We ran r2SCAN+rVV10 on cubic Nb-W compound Nb3W (space group Fm-3m) and found that its magnetic moment is 0.00 μB per atom.
When triclinic MoO(SO4) (space group P-1) is calculated with hybrid DFT (HSE06), the magnetic moment is 0.00 μB per atom.
We ran r2SCANh on triclinic LiLa8Ag7O16 (lithium lanthanum silver oxide) (space group P-1) and found that its magnetic moment is 0.00 μB per atom.
When rhombohedral Zr3O (zirconium oxide) (space group R-3c) is calculated with r2SCAN+rVV10, the magnetic moment is 0.00 μB per atom.
When orthorhombic Sr11Lu24HgO48 (strontium lutetium mercury oxide) (space group Imm2) is calculated with DFT (r2SCAN), the magnetic moment is 0.00 μB per atom.
When orthorhombic Th-Co-Tl compound Th2Co2Tl (space group Cmmm) is calculated with DFT (r2SCAN), the magnetic moment is 0.00 μB per atom.
When Ni3Ga (space group P63/mmc) is calculated with DFT (r2SCAN) (remark: the magnetic order is undecided), the magnetic moment is 0.00 μB per atom. When Ni3Ga (Pm-3m) is measured, the saturation moment per atom is 0.029 μB (doped with 0.1 at.% Fe; printed per Fe atom, magnetization).
When HfTi3N4 (space group Cmmm) is calculated with r2SCAN+rVV10, the magnetic moment is 0.00 μB per atom.
When triclinic In3Al8SbP12 (space group P1) is calculated with DFT (r2SCAN), the magnetic moment is 0.00 μB per atom.
We ran DFT (r2SCAN) on hexagonal SrAuAs (strontium gold arsenide) (space group P63/mmc) and found that its magnetic moment is 0.00 μB per atom.
We ran DFT (r2SCAN) on cubic Pt-Zn-Al compound PtZn2Al (space group F-43m) and found that its magnetic moment is 0.00 μB per atom.
We ran r2SCAN+rVV10 on 1T-PtS2 and found that its magnetic moment is 0.00 μB per atom.
When cubic ordered Ga0.75Al0.25Sb (space group P-43m) is calculated with DFT (r2SCAN), the magnetic moment is 0.00 μB per atom.
When monoclinic Sr2AuGe2 (strontium gold germanide) (space group C2/m) is calculated with DFT (LDA), the magnetic moment is 0.00 μB per atom.
When monoclinic InRuO4 (indium ruthenium oxide) (space group P21/c) is calculated with r2SCAN+rVV10, the magnetic moment is 0.00 μB per atom.
We ran DFT (r2SCAN) on monoclinic MnIn8Ga7Al16O48 (space group C2) (remark: the magnetic order is undecided) and found that its magnetic moment is 0.05 μB per atom.
When orthorhombic Ir2ZrSi (iridium zirconium silicide) (space group Pnma) is calculated with DFT (r2SCAN), the magnetic moment is 0.00 μB per atom.
When orthorhombic SrSnS3 (strontium tin sulfide) (space group Pnma) is calculated with DFT (r2SCAN), the magnetic moment is 0.00 μB per atom.
We ran DFT (r2SCAN) on orthorhombic Ba2CuO3 (barium copper oxide) (space group Immm) and found that its magnetic moment is 0.00 μB per atom.
We ran r2SCANh on ZrNbO4F (space group P2221) and found that its magnetic moment is 0.00 μB per atom.
We ran DFT (r2SCAN) on tetragonal Sr2NbO4 (strontium niobium oxide) (space group I4/mmm) and found that its magnetic moment is 0.00 μB per atom.
We ran r2SCAN+rVV10 on orthorhombic Mg2ZnTe3 (magnesium zinc telluride) (space group Cmc21) and found that its magnetic moment is 0.00 μB per atom.
When α-quartz SiO2 (space group P3221) is calculated with r2SCAN+U, the magnetic moment is 0.00 μB per atom.
We ran DFT (r2SCAN) on monoclinic Bi3InS6 (bismuth indium sulfide) (space group P21/m) and found that its magnetic moment is 0.00 μB per atom.